DFT results

NaTa4Bi in P4/nmm by r2SCAN -> surface energy weighted by Wulff facet area fractions 0.64 J/m², Wulff area fraction of the main facet family 64 %, flatness of the equilibrium crystal shape 3.5, elongation of the Wulff polyhedron 1, formation energy of a 5 nm nanoparticle 0.130 eV atom⁻¹
SbSeBr in P-3m1 by r2SCAN+D4 -> crystallographic density D_x 5.13 g/cm^3, E_compound − E_competing phases 45 meV atom⁻¹; vs experiment: SbSeBr (Pnma): density = 5.57 g/cm³ (298 K, X-ray)